crystal; symmetry; case; theory; remark; result; experimental value
AlCuNiZr; F-43m; (110)-oriented surface, d_slab = 8.6 Å; HSE06; -; workfunction 3.93 eV; -
Sn3Si2; Imma; neutral Si vacancy (site 2 of 2), 30-atom cell, Sn-rich; r²SCAN+rVV10; -; E_form 2.32 eV; -
BiSbSSe2; P2/m; -; HSE06+D3(BJ); doubtful: the gap is so narrow that the bands may be inverted; hole effective mass m_h* harmonically averaged over directions 0.111 m_e; -
CrW3V4; P4/mmm; -; PBEsol; -; mean atomic volume 13.6 Å³ per atom; -
V6WMo; Amm2; Mn substituting for Mo, 1 in 4; HSE06; -; density of states N(E) averaged over approximately E_F ± 0.4 eV 0.858 states/eV per atom; -
SnTaS4; C2/m; ultrathin sheet, N = 3 layers; rev-vdW-DF2; -; density of states N(E) averaged over approximately E_F ± 0.2 eV 0.395 states/eV per atom; -
Al2Co2Ti; I4/mmm; -; r2SCAN; -; "density of states N(E) averaged over approximately E_F ± 0.4 eV 0.780 states/eV per atom; spin polarisation in the vicinity of the Fermi level -40.79 %; largest single-site spin moment (m_max) 1.615 μ_B"; -
In3YLa2Te6; C2/m; -; PBEsol; -; lowest zone-center optical phonon frequency (negative if imaginary) 40.80 1/cm; -
Ba2SiSSe3; P2_1/m; neutral Ba-site vacancy (V_Ba) (11-fold site), 28 atoms per supercell; HSE06; doubtful: the run may have ended in a false, metastable or unconverged electronic or spin state; "theoretical largest energy gap near the Fermi level 3.242 eV; theoretical energy gap between occupied and unoccupied states 0.000 eV"; -
BaCa2Mg9; C2/m; Cu substituting for Mg (site 2 of 3), 1 in 27; HSE06; doubtful: it includes the strain energy of another functional's geometry; ΔE_sub 0.29 eV; -
HgCd3SSe3; Amm2; -; Stillinger-Weber (force field); -; bulk modulus 56 GPa; -
Y2LuScO6; P21/c; (010) surface, 10.9 Å film; HSE06; -; "average nearest-neighbour interatomic distance 2.126 angstrom; height difference between the highest and lowest nuclei in the film 9.737 angstrom; minimum interatomic distance 2.001 angstrom"; -
Y2SiMoO8; C2; neutral native Mo interstitial (Mo_i), 24 atoms per supercell; LAK; doubtful: the moment doesn't fit the electron count, so bands are partly filled on this k-mesh; "theoretical largest energy gap near the Fermi level 1.321 eV; theoretical energy gap between occupied and unoccupied states 0.000 eV"; -
SnPbCa2O6; P2_1/c; -; PBEsol; -; bulk modulus 138 GPa; -
FeVMg6O8; P4/mmm; -; LDA; -; "density of states N(E) averaged over approximately E_F ± 0.4 eV 0.300 states/eV per atom; spin polarisation in the vicinity of the Fermi level -14.39 %; largest single-site spin moment (m_max) 3.329 μ_B"; -
Sc3Si5; P-62m; -; PBEsol; -; formation energy per atom -0.71 eV atom⁻¹; Sc3Si5 (AlB2 type, P6/mmm): formation enthalpy -0.737 eV/atom (298 K)